## Zn(C2H5)2 adsorbed on Ru(0001) precovered with 3.1 Me-amd per nm², 1.59 nm² cell, Me-amd: N,N'-dimethylacetamidinate
optB88-vdW//rev-vdW-DF2 results
remark: the same calculation in rev-vdW-DF2 missed its lab check on clean surfaces
adsorption energy E_ads (negative = bound): -0.83 eV

## Co(0001) surface with adsorbed Co(acac)3, acac: acetylacetonate
r2SCAN+rVV10//rev-vdW-DF2 results
remark: the same calculation in rev-vdW-DF2 missed its lab check; its magnetic state may differ from rev-vdW-DF2's
adsorption energy E_ads (negative = bound): -3.41 eV
formation energy w.r.t. Co(s) + CH₄(g) + H₂O(g) + H₂(g): 14.27 eV

## HBr on the bare 4H-SiC(112̄0) surface, coverage 0.93 per nm², intact
rev-vdW-DF2//r2SCAN+rVV10 results
remark: the same calculation in r2SCAN+rVV10 missed its lab check; at best metastable, as a reacted form is lower in r2SCAN+rVV10
adsorption energy (negative if bound): -0.57 eV

## adsorbed H₂ on RhAl(110) (mixed Al/Rh termination, Al precoverage 15.8 nm⁻²), 1.01 nm² cell
r2SCAN+rVV10//rev-vdW-DF2 results
remark: the same calculation in rev-vdW-DF2 missed its lab check on clean surfaces
adsorption energy E_ads (negative = bound): -0.04 eV

## CO on the (2×2) reconstruction of GaAs(100) with mixed As-S dimers on top, coverage 0.78 per nm², intact
RPBE-D3//r2SCAN+rVV10 results
remark: not checked against measurements; a bond of the surface opens
adsorption energy (negative if bound): -0.17 eV

## CoCp2 adsorbed on Si(111), with one Cl on each top Si atom, coverage 0.87 per nm², intact
RPBE-D3//r2SCAN+rVV10 results
remark: not checked against measurements; the gap nearly closes, so it's sensitive to the cell and method
adsorption energy (negative if bound): -0.85 eV

## adsorbed SiF₂ on the Mo–Si-terminated t-MoSi₂(110) surface (t = tetragonal)
r2SCAN+rVV10//rev-vdW-DF2 results
remark: the same calculation in rev-vdW-DF2 missed its lab check
adsorption energy E_ads (negative = bound): -2.43 eV
E_form (ref. HF(g), SiH₄(g), H₂(g)): -3.29 eV

## aniline adsorbed on bare amorphous HfO2, coverage 0.84 per nm², intact
ωB97M-V//r2SCAN+rVV10 results
remark: not checked against measurements; one small patch, and a learned potential made the glass
adsorption energy (negative if bound): -2.27 eV

## AlI₃ adsorbed on the Al-terminated Al₃Ti(110) surface precovered with 17.1 Al atoms/nm², 1.4 nm² cell
rev-vdW-DF2 results
remark: this method missed its lab check on clean surfaces; the surface itself rearranges
adsorption energy E_ads (negative = bound): -1.53 eV

## ZnEt2 adsorbed on AlN(0001), with OH on three in four of the top Al atoms and H2O on the rest, coverage 1.00 per nm², intact
RPBE-D3//r2SCAN+rVV10 results
remark: not checked against measurements; the slab has an unscreened polarization field; the surface is metastable, as it has a lower form
adsorption energy (negative if bound): -0.54 eV

## CH₃CH₂I on CH₂CHCHCH₂/Mo(110) at a precoverage of 1.8 CH₂CHCHCH₂/nm², 1.12 nm² cell
rev-vdW-DF2 results
remark: this method missed its lab check on clean surfaces; the layer has a lower arrangement that the search missed
adsorption energy E_ads (negative = bound): -1.23 eV
ΔE_ads relative to the clean surface (positive = weaker adsorption): 0.17 eV

## HfCpCl3 adsorbed on Hf/N-terminated HfN(100)
RPBE//rev-vdW-DF2 results
remark: the same calculation in rev-vdW-DF2 missed its lab check
adsorption energy E_ads (negative = bound): -1.44 eV
formation energy w.r.t. Hf(s) + CH₄(g) + HCl(g) + H₂(g): -0.18 eV